Calculated properties

H-terminated Si(110) surface, one H atop each top Si atom, after I substitution of 9.6 H nm⁻², cell area 1.25 nm² by r2SCAN+rVV10 (remark: a rebuilt layer, which a real surface needn't reach; this method missed its lab check on level shifts) -> VBM of the upper half of the slab vs. vacuum -5.10 eV, E_LUMO − E_vac for the upper half of the slab -4.32 eV
monoclinic gallium oxide, point defect Au_Ga, Ga sublattice position coordinated by 6 O atoms, mean separation 2.00 Å, total spin magnetization 0 μB (charge state +2), 1 μB (charge state +1) by HISS (remark: such values missed their lab check) -> emission bandwidth at 0 K for electron capture by a center of charge +2 0.58 eV
h-BN (P63/mmc), N on B's site next to a vacancy of B, at the measured lattice, charge 0, spin 1/2, about Cs symmetry, nucleus: B with 3 N at 1.38 to 1.55 Å, 3.7 Å from the atom with the most spin by r2SCAN on HSE06 geometries -> ¹¹B quadrupolar coupling constant CQ 2.96 MHz, integrated spin magnetization in the atom's Voronoi volume 0.009 electrons
amorphous In-Ga-Zn-O (In:Ga:Zn = 2:1:3), Ga atom (bonded to 5 O; 3.99 Å from the defect) at an O vacancy holding one H (charge +1; as H on metal; the missing O was bonded to 1 Ga and 2 Zn; nearest metals Ga at 1.8 Å, Zn at 1.9 Å, Zn at 2.1 Å, Zn at 2.9 Å and Ga at 3.3 Å) by DFT (r2SCAN) (remark: such values missed their lab check; a learned potential made the glass) -> NQCC C_Q for Ga-71 17.7 MHz, ηQ 0.62
zincblende cadmium telluride (F-43m), (F_Te + V_Cd) complex, ground-state structure at each charge state q by DFT (r2SCAN) (remark: not checked against measurements) -> V_rel (q = +1, EF = VBM) -7.1 Å3, relaxation volume ΔV_rel of the +1 charge state, Fermi energy at the conduction band edge 5.6 Å3, lower bound over defect orientations of the formation energy change per unit tensile biaxial strain in the (001) plane, charge +1, Fermi level at VBM -26 meV/%, upper bound over defect orientations of the formation energy change per unit tensile biaxial strain in the (001) plane, charge +1, Fermi level at VBM 87 meV/%, strain sensitivity of the defect formation energy under [110] uniaxial tensile stress, signed minimum over orientations (q = +1, Fermi level at VBM) -17 meV/%, maximum strain derivative of the defect formation energy over orientations, uniaxial tension along [110], charge state +1, Fermi level at the VBM 82 meV/%
reaction ZrCp2Cl* → ZrCp2* + Cl* on Al-terminated D023-ZrAl3(110) by optB88-vdW//rev-vdW-DF2 (remark: the same calculation in rev-vdW-DF2 missed its lab check; the barrier may be far too high, as the path may not begin at the reactant's lowest pose) -> forward activation barrier from the adsorbed reactant 0.89 eV
a-HfO2 (6.7 F/nm²), O atom (bonded to C, and to Hf of the surface; accepting an H bond from O) of intact adsorbed hexafluoroacetylacetone (enol), θ = 0.84 nm⁻² by PBEsol ΔSCF on r2SCAN+rVV10 geometries (remark: its lab check passed, but had no case like this; one small patch, and a learned potential made the glass; the surface is metastable, as it has a lower form; a bond of the surface opens) -> O 1s binding energy (referenced to the vacuum level of the adsorbate-free surface, calibrated to one measured line) 537.27 eV, O 1s binding energy shift relative to the substrate peak 1.49 eV
TiSi2 (titanium disilicide) (Cmcm), boron trapped by the silicon vacancy, lowest-energy Si site by DFT (r2SCAN) (remark: not checked against measurements) -> log₁₀ cv for 50% B trapping at 100 °C (cv in vacancies per host atom) -37.4, log₁₀ cv for 50% B trapping at 400 °C (cv in vacancies per host atom) -21.2, log₁₀ cv for 50% B trapping at 800 °C (cv in vacancies per host atom) -13.7
MgZnO2 (Pmc2₁) containing 6.6×10²⁰ cm⁻³ In dopants on Zn sites (In occupancy of 3.12% of the Zn sites), ordered alloy supercell, periodic charge-neutral doping, pristine r2SCAN lattice constants, SOC not included by TASK on r2SCAN geometries (remark: the same calculation in HSE06 missed its lab check) -> calculated Eg(doped) − Eg(undoped), taken between host-like band edges -0.191 eV
Cu at the Σ3 (112)[1-10] symmetric tilt grain boundary (coherent twin) in bcc W, substituting for W, 1.36 solute atoms per nm² by LAK + Landauer transport (remark: the same calculation in r2SCAN missed its lab check on pure metals' clean boundaries; the functionals differ widely on the added resistance; may not be converged) -> solute contribution to the specific grain boundary resistance 0.24 fΩ m², specific resistance 1.35 fΩ m², mean reflection coefficient for electrons 49.7 %, area-normalised Landauer conductance, G/A 0.3678 ×10¹⁵ S/m²
ruthenium (Ru) (No. 194), Al-Cl complex (substitutional Al and off-center substitutional Cl on two Ru sites), separated by 3.68 Å, their lattice sites by 4.27 Å, 3 host atoms adjacent to both, 3 Ru around Cl, 96-site supercell by RPBE on rescaled r2SCAN geometries (remark: the same calculation in r2SCAN missed its lab check on indium's pairs in Cu and Ag; may include binding to the vacancy beside Cl; the interaction reaches far, so further shells and periodic images may matter) -> E_bind (> 0 attractive, < 0 repulsive) -0.074 eV
adsorbate-free Ir(111) surface, ordered monolayer of the amine C10H6F17N (R-NH2 → RNH2*, R = 1H,1H,2H,2H-perfluorodecyl), 2.62 molecules per square nanometre, with 1 in the computational cell by optB88-vdW on rev-vdW-DF2 geometries (remark: this kind of calculation missed its lab check; such changes were mostly too negative; noisy by about 0.05 eV) -> coating-induced work function change -1.30 eV
wurtzite gallium nitride, (Mn_Ga + S_N) complex, charge +1, Cs symmetry, local vibrational mode: the highest of 3, in a phonon gap by RPBE at r2SCAN's lattice (remark: its lab check passed, but had no case like this) -> ω_harm 400 cm⁻¹
subsurface hydrogen occupying an interstitial position in Mo(100), most stable subsurface site at depths of 2.15 to 4.3 Å, 1.3 H per nm² by RPBE on rescaled rev-vdW-DF2 geometries -> absorption energy of H relative to ½ H2(g) (negative = exothermic) 0.59 eV
amorphous Ru72B28 with one Ru atom replaced by Ta, averaged over sites by RPBE on r2SCAN geometries (remark: not checked against measurements; a learned potential made the glass; some hops differ from the host atom's; only 2 sites gave a value; sites were chosen for an easy hop of the host's atom) -> Eb(solute–V_Ru), neighbouring pair, positive for attraction 0.19 eV
hafnon (hafnium silicate), (B_Si + Si_Hf) complex, Q = -2, S = 1/2, point group ~Cs by hybrid DFT (HSE06) -> total net spin on boron atoms 0.00 electrons, total net spin on hafnium atoms 0.01 electrons, total net spin on oxygen atoms 0.36 electrons, total net spin on silicon atoms 0.63 electrons
zinc-blende GaAs (F-43m), Si on As's site next to a vacancy of As, net spin 1 μB at charge -1 and 0 μB at charge -2, in a metastable form at charge -1 by DD-r2SCAN (remark: one charge is never the lowest (negative U); the pair isn't bound at some charges) -> configuration-coordinate difference ΔQ between the q = -1 and q = -2 equilibrium geometries 9.96 amu^½ Å, maximum displacement of any atom between the q = -1 and q = -2 geometries 0.78 angstrom
porous OSG (SiCOH) network of composition Si27C18O45H54 with three Si atoms for every two methyl groups, reaction Si-CH3 + CH3OH → Si-OCH3 + CH4 of one molecule with one Si-CH3 bond, at one 1.85 Å bond picked for a low product, with the attacked Si bonded to 3 O and 1 C, and the leaving C to 3 H and 1 Si at angles of 111°, 111° and 112° to the bond, with the molecule beside it, before it reacts by r2SCAN+rVV10 (remark: the glass is a bond-switching model) -> q_Bader(attacked Si) 3.15 e, Bader effective charge of the departing C atom -0.74 e, partial charge (Bader) on the molecule's O -1.17 e, partial charge (Bader) on the transferred H 0.61 e
amorphous In-Zn mixed oxide with a molar In-to-Zn ratio of 1:2, H atom (of a hydroxyl; nearest O at 1.025 and 1.52 Å; its O has Zn at 1.99 Å (which has 3 O), In at 2.17 Å (6 O), In at 2.30 Å (6 O)) at interstitial H (charge -1; as a hydroxyl; nearest metals Zn at 2.3 Å, Zn at 2.5 Å, In at 2.6 Å, In at 2.6 Å and In at 2.8 Å) by DFT (r2SCAN) (remark: such values missed their lab check, which had only other elements; a learned potential made the glass; it may ionize in a larger cell; metals trap two of the electrons, and in HSE06 such forms are almost never as stable as charge +1; includes a lasting rearrangement of the glass) -> ²H quadrupole coupling constant C_Q 0.140 MHz, ηQ 0.02
aqueous-phase oxidation of the Si-Si bond of SiH(OSiH3)(SiH3)-SiH3 (Si native-oxide cluster model) by H2O2 + HF, extra explicit H2O: 3, etchant: 1 M and preassociated, oxidation: multistep by PBE0-D3(BJ)/SMD//B3LYP-D4 (remark: this method missed its lab check) -> complexation free energy at 25 °C (reactant complex minus separated reactants) 28.3 kJ mol⁻¹, Gibbs free energy of the intermediate (adduct) relative to the separated reactants at 25 °C 73.8 kJ mol⁻¹, G(TS2) − G(separated reactants) at 25 °C (TS2: Si–O formation, Si–Si and O–O cleavage, 2 H transfers) 93.8 kJ mol⁻¹, Gibbs free energy change from the separated reactants to the product complex at 25 °C -482.6 kJ mol⁻¹
w-aluminum nitride, (Ca_Al + Ti_Al) complex, charge -1, spin 1/2, about Cs symmetry, nucleus: Al with 4 N at 1.86 to 1.90 Å, 3.15 Å from the atom with the most spin, mean of 2 alike by DD-PBE0 on HSE06 geometries (remark: the isotropic part lacks core polarization) -> a_iso(²⁷Al) 13.9 MHz, axial part b of the aluminum-27 hyperfine interaction (A∥ = A_iso + 2b) 1.03 MHz
amorphous Ga-Zn mixed oxide with a molar Ga-to-Zn ratio of 1:5, O atom (bonded to 1 Ga and 3 Zn; 3.65 Å from the defect) at an O vacancy (charge 0; the missing O was bonded to 4 Zn; nearest metals Zn at 1.6 Å, Zn at 1.7 Å, Zn at 1.9 Å, Zn at 2.4 Å and Zn at 3.1 Å) by DFT (r2SCAN) (remark: not checked against measurements; a learned potential made the glass; with the core hole its sign may differ) -> initial-state ΔBE(O 1s) vs. the O mean in the defect-free film -0.10 eV, O 1s binding energy shift without final-state effects, relative to the same atom in the absence of the defect -0.36 eV
gaseous AsS2, name: arsenic disulfide by binary-encounter-Bethe (BEB) theory on Hartree-Fock orbitals with an ωB97M-V threshold (remark: this method missed its lab check; its ionization threshold is unsure) -> peak total electron-impact ionisation cross-section 10.9 Å²
amorphous In-Zn mixed oxide with a molar In-to-Zn ratio of 2:1, O atom (bonded to 3 In at 2.02 to 2.12 Å), undefected host, quenched structure no. 5 by HSE06 on r2SCAN geometries (remark: such values missed their lab check; a learned potential made the glass) -> NQCC C_Q for ¹⁷O 4.92 MHz